Calculated properties

hydroxylated monoclinic HfO2(-111), with 2.3 terminal OH and 2.3 bridging OH per nm², N atom (in C8H19N2OW; bonded to C and W) of the adsorbed product of the step O-W(NtBu)2(NMe2)* + H2O → O-W(NtBu)2(OH)* + HNMe2 (earlier: W(NtBu)2(NMe2)2 binds at O-H and loses NMe2 as HNMe2), coverage 0.76 per nm²
functional: r2SCAN ΔSCF on r2SCAN+rVV10 geometries
remark: not checked against measurements; the product may have lower forms
core-level N 1s binding-energy shift (relative to N bonded to C and W in gaseous W(NtBu)2(NMe2)2): 0.54 eV
initial-state part of the N 1s shift (relative to N bonded to C and W in gaseous W(NtBu)2(NMe2)2): 1.39 eV
final-state (screening) part of the N 1s shift (relative to N bonded to C and W in gaseous W(NtBu)2(NMe2)2): -0.85 eV